Relaxed structures from a DFT study of the ligand transfer F* + Al(CH3)3 → CH3* + AlF(CH3)2, which hands CH3 to a top Al atom (originally bonded to 5 F) on α-AlF3(11-20)

They can include metastable forms and reference structures, such as a clean host or a free molecule. Learned potentials proposed many of the starting structures, and made any amorphous part.

A slab (Al33C3F96H9), relaxed in r2SCAN+rVV10 with the first 20 atoms held:
141
Lattice="11.8504 0 0 4.3882 11.694 0 0 0 27.5" pbc="T T F"
F 0.965 1.328 6.005
F 8.915 1.521 6.021
F 5.028 4.251 6.004
F 12.96 4.435 6.013
F 9.062 7.156 6.022
F 5.164 7.356 6.008
F 13.143 10.1 6.006
F 9.213 10.267 6
F 6.961 2.878 6.901
F 11.018 5.801 6.902
F 15.077 8.724 6.902
F 7.287 11.648 6.902
Al 1.901 1.391 7.354
Al 7.961 1.445 7.357
Al 5.964 4.315 7.354
Al 12.016 4.366 7.356
Al 10.017 7.234 7.358
Al 4.225 7.288 7.354
Al 8.283 10.21 7.353
Al 14.081 10.161 7.354
F 12.881 2.878 7.974
F 5.093 5.801 7.972
F 9.151 8.724 7.971
F 13.211 11.648 7.974
F 6.497 0.765 8.136
F 3.368 2.071 8.116
F 10.552 3.697 8.14
F 7.431 4.997 8.121
F 2.763 6.611 8.14
F 6.822 9.536 8.143
F 15.547 10.84 8.11
F 11.477 7.913 8.152
F 1.308 0.494 8.744
F 8.538 2.338 8.765
F 5.37 3.423 8.754
F 12.599 5.255 8.762
F 9.44 6.348 8.765
F 4.808 8.175 8.762
F 13.495 9.267 8.754
F 8.877 11.099 8.756
F 10.838 1.419 9.21
F 3.058 4.339 9.235
F 7.12 7.265 9.238
F 11.187 10.187 9.247
Al 16.114 11.619 9.645
Al 3.94 2.844 9.653
Al 9.969 2.909 9.669
Al 8.013 5.78 9.66
Al 14.021 5.827 9.671
Al 6.227 8.75 9.675
Al 12.082 8.707 9.688
Al 10.299 11.675 9.669
F 4.925 1.415 10.119
F 8.984 4.344 10.128
F 13.051 7.262 10.135
F 5.253 10.189 10.119
F 6.589 5.151 10.54
F 7.311 0.601 10.592
F 2.531 2.216 10.554
F 11.365 3.534 10.603
F 3.571 6.442 10.599
F 10.675 8.08 10.602
F 7.636 9.349 10.598
F 14.721 10.988 10.56
F 0.478 0.796 11.097
F 4.561 3.683 11.143
F 9.353 2.074 11.157
F 13.403 4.988 11.163
F 8.638 6.618 11.153
F 5.6 7.91 11.165
F 12.725 9.549 11.161
F 9.67 10.84 11.157
F 7.275 11.621 11.544
F 6.959 2.868 11.572
F 11.026 5.805 11.646
F 15.079 8.71 11.642
Al 1.883 1.346 12.022
Al 5.987 4.307 12.015
Al 7.95 1.449 12.066
Al 12.009 4.365 12.09
Al 10.038 7.243 12.08
Al 4.194 7.273 12.081
Al 8.259 10.217 12.061
Al 14.149 10.19 12.096
F 12.906 2.87 12.499
F 5.104 5.783 12.488
F 9.156 8.741 12.511
F 13.226 11.67 12.502
F 3.361 1.907 12.901
F 7.424 4.879 12.896
F 6.522 0.907 13.005
F 10.598 3.806 13.033
F 2.815 6.661 13.049
F 11.444 7.829 13.008
F 6.869 9.658 13.034
F 15.574 10.79 12.953
F 1.322 0.525 13.48
F 8.526 2.256 13.597
F 5.41 3.505 13.551
F 12.615 5.141 13.626
F 9.431 6.457 13.607
F 4.782 8.038 13.618
F 13.52 9.377 13.58
F 8.855 11.043 13.588
F 7.132 7.279 13.711
F 11.201 10.234 13.755
F 10.873 1.468 13.906
F 3.098 4.285 13.851
Al 3.94 2.8 14.26
Al 7.931 5.771 14.32
Al 9.964 2.929 14.424
Al 6.222 8.732 14.388
Al 12.064 8.751 14.377
Al 10.319 11.68 14.382
Al 14.025 5.843 14.494
Al 16.096 11.632 14.525
F 4.941 1.473 14.848
F 8.934 4.374 14.833
F 13.039 7.321 14.851
F 5.25 10.14 14.876
F 14.737 11.137 15.373
F 2.804 2.5 15.548
F 6.827 5.59 15.54
F 11.115 8.708 15.725
F 6.771 0.047 15.792
F 7.031 8.589 15.816
F 0.695 0.826 15.855
F 10.772 3.047 15.858
H 7.849 11.075 15.981
H 4.088 5.444 16.151
C 3.022 5.688 16.224
H 2.559 4.901 16.827
H 2.943 6.609 16.805
Al 2.072 1.352 16.851
C 7.737 11.589 16.941
H 4.342 0.223 17.26
H 7.426 10.809 17.641
H 12.612 3.283 17.867
C 1.458 2.532 18.248
H 2.278 3.054 18.75
H 0.923 1.975 19.023

A slab (Al33C3F96H9), relaxed in r2SCAN+rVV10 with the first 20 atoms held:
141
Lattice="11.8504 0 0 4.3882 11.694 0 0 0 27.5" pbc="T T F"
F 0.965 1.328 6.005
F 8.915 1.521 6.021
F 5.028 4.251 6.004
F 12.96 4.435 6.013
F 9.062 7.156 6.022
F 5.164 7.356 6.008
F 13.143 10.1 6.006
F 9.213 10.267 6
F 6.961 2.878 6.901
F 11.018 5.801 6.902
F 15.077 8.724 6.902
F 7.287 11.648 6.902
Al 1.901 1.391 7.354
Al 7.961 1.445 7.357
Al 5.964 4.315 7.354
Al 12.016 4.366 7.356
Al 10.017 7.234 7.358
Al 4.225 7.288 7.354
Al 8.283 10.21 7.353
Al 14.081 10.161 7.354
F 12.881 2.877 7.974
F 5.093 5.802 7.972
F 9.153 8.724 7.973
F 13.21 11.647 7.972
F 6.495 0.768 8.134
F 3.368 2.071 8.112
F 10.551 3.684 8.129
F 7.428 4.996 8.119
F 2.764 6.621 8.147
F 11.488 7.923 8.114
F 6.826 9.535 8.158
F 15.539 10.835 8.157
F 5.371 3.42 8.743
F 1.318 0.497 8.755
F 8.544 2.33 8.764
F 12.594 5.261 8.758
F 9.429 6.348 8.761
F 4.803 8.176 8.766
F 13.499 9.271 8.756
F 8.873 11.101 8.756
F 10.854 1.41 9.246
F 3.05 4.344 9.211
F 7.108 7.26 9.249
F 11.184 10.193 9.227
Al 3.94 2.851 9.646
Al 9.972 2.904 9.665
Al 8 5.768 9.658
Al 14.019 5.829 9.669
Al 6.218 8.742 9.69
Al 12.074 8.708 9.655
Al 16.146 11.63 9.692
Al 10.293 11.678 9.667
F 4.93 1.421 10.116
F 8.988 4.34 10.12
F 13.038 7.268 10.123
F 5.26 10.185 10.143
F 10.644 8.08 10.524
F 7.315 0.587 10.587
F 2.55 2.218 10.563
F 11.379 3.516 10.576
F 6.591 5.143 10.558
F 3.549 6.44 10.633
F 7.62 9.355 10.619
F 14.752 10.988 10.614
F 4.549 3.72 11.099
F 13.403 4.99 11.147
F 8.617 6.613 11.145
F 12.701 9.553 11.144
F 0.552 0.781 11.163
F 9.353 2.071 11.154
F 5.569 7.911 11.184
F 9.664 10.836 11.154
F 6.969 2.867 11.538
F 11.001 5.781 11.547
F 7.289 11.629 11.645
F 15.047 8.696 11.692
Al 5.954 4.272 12.025
Al 10.055 7.232 12.001
Al 1.98 1.424 12.098
Al 7.94 1.454 12.052
Al 12 4.367 12.053
Al 4.171 7.251 12.125
Al 8.27 10.202 12.079
Al 14.099 10.17 12.091
F 12.901 2.899 12.502
F 5.124 5.789 12.513
F 9.176 8.712 12.483
F 13.232 11.68 12.502
F 7.423 4.86 12.912
F 11.502 7.801 12.86
F 6.542 0.897 13.007
F 3.408 2.015 12.958
F 10.573 3.801 12.98
F 15.522 10.734 13.03
F 6.902 9.581 13.073
F 2.827 6.676 13.151
F 5.409 3.436 13.478
F 9.484 6.437 13.543
F 1.354 0.608 13.583
F 8.531 2.276 13.586
F 12.544 5.185 13.564
F 4.807 8.047 13.649
F 13.476 9.431 13.614
F 8.846 10.98 13.613
F 11.178 10.209 13.65
F 10.869 1.438 13.784
F 3.12 4.383 13.937
F 7.189 7.251 13.879
Al 8.025 5.742 14.27
Al 11.971 8.711 14.291
Al 9.998 2.907 14.381
Al 10.306 11.659 14.366
Al 16.155 11.663 14.392
Al 3.948 2.858 14.528
Al 13.925 5.77 14.545
Al 6.207 8.741 14.452
F 9.021 4.405 14.841
F 13.005 7.378 14.82
F 4.97 1.375 14.882
F 5.319 10.231 14.856
F 2.621 2.321 15.4
F 10.814 8.52 15.462
F 6.892 5.438 15.554
F 10.854 2.987 15.781
F 11.17 11.502 15.762
F 15.266 11.609 15.775
H 7.557 2.287 15.943
F 4.803 3.771 15.851
F 6.741 8.457 15.983
C 2.338 5.521 16.438
H 2.418 4.469 16.712
Al 6.196 4.265 16.85
H 3.246 6.017 16.795
C 7.459 2.797 16.907
H 13.361 5.962 16.996
H 8.456 3.116 17.222
H 7.145 2.017 17.606
H 5.39 6.435 17.939
C 5.629 5.426 18.285
H 4.745 5.043 18.801
H 6.416 5.531 19.037

A slab (Al32CF95H3), relaxed in r2SCAN+rVV10 with the first 20 atoms held:
131
Lattice="11.8504 0 0 4.3882 11.694 0 0 0 27.5" pbc="T T F"
F 0.965 1.328 6.005
F 8.915 1.521 6.021
F 5.028 4.251 6.004
F 12.96 4.435 6.013
F 9.062 7.156 6.022
F 5.164 7.356 6.008
F 13.143 10.1 6.006
F 9.213 10.267 6
F 6.961 2.878 6.901
F 11.018 5.801 6.902
F 15.077 8.724 6.902
F 7.287 11.648 6.902
Al 1.901 1.391 7.354
Al 7.961 1.445 7.357
Al 5.964 4.315 7.354
Al 12.016 4.366 7.356
Al 10.017 7.234 7.358
Al 4.225 7.288 7.354
Al 8.283 10.21 7.353
Al 14.081 10.161 7.354
F 12.882 2.877 7.973
F 5.094 5.801 7.972
F 9.154 8.725 7.973
F 13.212 11.648 7.974
F 6.493 0.762 8.121
F 3.366 2.071 8.126
F 10.554 3.691 8.137
F 7.429 4.995 8.124
F 2.764 6.611 8.137
F 11.484 7.914 8.126
F 6.82 9.534 8.136
F 15.544 10.841 8.13
F 1.315 0.5 8.758
F 8.548 2.334 8.762
F 5.374 3.424 8.754
F 12.603 5.255 8.759
F 9.435 6.347 8.763
F 4.81 8.178 8.76
F 13.491 9.27 8.755
F 8.873 11.103 8.753
F 10.857 1.419 9.239
F 3.062 4.34 9.236
F 7.12 7.264 9.238
F 11.18 10.184 9.23
Al 3.949 2.85 9.661
Al 9.975 2.911 9.671
Al 8.007 5.774 9.662
Al 14.025 5.828 9.671
Al 6.231 8.75 9.672
Al 12.066 8.695 9.663
Al 16.128 11.622 9.665
Al 10.298 11.675 9.657
F 4.932 1.416 10.117
F 8.986 4.341 10.125
F 13.046 7.263 10.123
F 5.255 10.187 10.125
F 7.324 0.604 10.557
F 2.544 2.221 10.571
F 11.373 3.533 10.596
F 6.592 5.151 10.557
F 3.576 6.449 10.591
F 10.657 8.067 10.567
F 7.638 9.373 10.581
F 14.724 10.991 10.575
F 4.57 3.685 11.15
F 12.689 9.537 11.149
F 9.673 10.839 11.146
F 0.512 0.764 11.154
F 9.354 2.072 11.155
F 13.404 4.992 11.155
F 8.627 6.61 11.151
F 5.6 7.917 11.162
F 6.965 2.881 11.571
F 11.015 5.795 11.616
F 15.067 8.716 11.627
F 7.283 11.642 11.601
Al 7.939 1.449 12.042
Al 5.983 4.308 12.045
Al 1.922 1.387 12.058
Al 12.011 4.374 12.087
Al 10.035 7.231 12.057
Al 4.195 7.278 12.081
Al 8.271 10.215 12.06
Al 14.094 10.161 12.063
F 12.897 2.877 12.498
F 5.106 5.797 12.496
F 9.153 8.725 12.488
F 13.212 11.658 12.483
F 6.503 0.882 12.931
F 7.422 4.885 12.929
F 3.358 1.944 12.962
F 10.592 3.795 13.008
F 2.8 6.703 13.023
F 11.458 7.816 12.95
F 6.855 9.645 12.986
F 15.521 10.737 12.973
F 1.337 0.611 13.597
F 8.511 2.233 13.585
F 5.425 3.51 13.581
F 12.607 5.15 13.61
F 9.451 6.451 13.597
F 4.795 8.064 13.615
F 13.505 9.401 13.6
F 8.858 11 13.595
F 7.142 7.276 13.747
F 11.179 10.198 13.703
F 10.851 1.419 13.77
F 3.105 4.327 13.771
Al 7.972 5.767 14.346
Al 10.339 11.681 14.341
Al 3.952 2.839 14.355
Al 9.962 2.897 14.386
Al 6.254 8.748 14.375
Al 12.029 8.715 14.351
Al 16.114 11.626 14.372
Al 2.208 5.823 14.466
F 4.957 1.408 14.821
F 8.971 4.349 14.83
F 13.013 7.306 14.822
F 5.269 10.193 14.821
F 6.951 0.075 15.646
F 6.94 5.642 15.628
F 3.039 2.748 15.723
F 11.048 8.677 15.675
F 15.2 11.553 15.736
F 10.826 2.919 15.784
F 7.119 8.746 15.773
H 4.177 5.555 16.076
C 3.12 5.826 16.164
H 3.069 6.799 16.656
H 2.681 5.097 16.85
